Q: What does DFT-r2SCAN give for an O atom (bonded to 1 In and 2 Ga; 3.75 Å from the defect) at interstitial H (charge -1; as a hydroxyl; nearest metals Ga at 2.5 Å, Zn at 2.5 Å, Ga at 2.5 Å, Ga at 2.5 Å and Ga at 2.7 Å) in amorphous In-Ga-Zn-O (In:Ga:Zn = 1:4:1) (remark: such values missed their lab check; a learned potential made the glass; metals trap two of the electrons, and in HSE06 such forms are almost never as stable as charge +1; includes a lasting rearrangement of the glass)?
A: The C_Q(¹⁷O) is 5.97 MHz and the asymmetry parameter η of the electric field gradient tensor is 0.12.

Q: What does DFT-r2SCAN give for an O atom (bonded to 3 Ga; 2.34 Å from the defect) at an O vacancy holding two H (charge +2; as one H on metal and a hydroxyl; the missing O was bonded to 2 Ga and 1 Zn; nearest metals Ga at 1.9 Å, Ga at 1.9 Å, Ga at 2.9 Å, Zn at 3.0 Å and Zn at 3.3 Å) in non-crystalline Ga-Zn oxide of metal composition Ga:Zn = 1:2 (remark: such values missed their lab check; a learned potential made the glass)?
A: The C_Q(¹⁷O) is 6.31 MHz and the asymmetry parameter η of the electric field gradient tensor is 0.64.

Task: estimate the LAK on r2SCAN geometries result for an O atom (bonded to 3 In and 1 Zn; 2.65 Å from the defect) at an O vacancy (charge +2; the missing O was bonded to 3 In and 1 Zn; nearest metals In at 2.2 Å, In at 2.3 Å, Zn at 2.7 Å, In at 2.7 Å and In at 3.4 Å) in non-crystalline In-Zn oxide of metal composition In:Zn = 5:1 (remark: such values missed their lab check; a learned potential made the glass).
Answer: C_Q(¹⁷O) 1.93 MHz

Q: What does LAK on r2SCAN geometries give for an O atom (bonded to 3 In; 3.88 Å from the defect) at interstitial H (charge +1; as a hydroxyl; nearest metals In at 2.5 Å, In at 2.5 Å, In at 2.6 Å, In at 2.9 Å and Ga at 3.0 Å) in non-crystalline In-Ga oxide of metal composition In:Ga = 2:1 (remark: such values missed their lab check; a learned potential made the glass)?
A: The C_Q(¹⁷O) is 4.13 MHz.

Task: estimate the DFT-r2SCAN result for an O atom (neighbours Ga at 1.90 Å (which has 4 O), In at 2.28 Å (5 O), In at 2.34 Å (6 O), In at 2.35 Å (5 O); 2.48 Å from the defect) at an O vacancy (charge 0; the missing O was bonded to 4 In; nearest metals In at 1.7 Å, In at 2.1 Å, In at 2.1 Å, In at 2.3 Å and Ga at 3.3 Å) in amorphous In-Ga-Zn oxide (In:Ga:Zn = 3:2:1) (remark: such values missed their lab check; a learned potential made the glass).
Answer: C_Q(¹⁷O) -1.98 MHz and asymmetry parameter η of the electric field gradient tensor 0.32

Q: What does LAK on r2SCAN geometries give for an O atom (bonded to 3 Ga at 1.82 to 1.92 Å) (the lower in coupling of 2 such) in non-crystalline Ga-Zn oxide of metal composition Ga:Zn = 5:1 (defect-free, quenched sample 4) (remark: such values missed their lab check; a learned potential made the glass)?
A: The C_Q(¹⁷O) is 4.89 MHz.

Q: What does r2SCAN with semicore states give for an O atom (bonded to 1 In and 3 Zn at 1.96 to 2.22 Å) in amorphous In-Ga-Zn-O (In:Ga:Zn = 1:1:2) (defect-free, quenched sample 7) (remark: such values missed their lab check; a learned potential made the glass)?
A: The C_Q(¹⁷O) is 2.52 MHz.

Task: estimate the DFT-r2SCAN result for an O atom (bonded to 1 In and 3 Zn; 3.65 Å from the defect) at interstitial H (charge -1; as a hydroxyl; nearest metals Zn at 2.1 Å, Zn at 2.3 Å, Zn at 2.4 Å, In at 2.5 Å and In at 2.7 Å) in amorphous In-Ga-Zn-O (In:Ga:Zn = 2:1:3) (remark: such values missed their lab check; a learned potential made the glass; the structure isn't a minimum in HSE06; metals trap two of the electrons, and in HSE06 such forms are almost never as stable as charge +1; includes a lasting rearrangement of the glass).
Answer: C_Q(¹⁷O) -1.98 MHz and asymmetry parameter η of the electric field gradient tensor 0.39